Calculated properties

Task: estimate the r2SCAN result for ScV6Ge6 (P6/mmm, No. 191).
Answer: bulk modulus B 154 GPa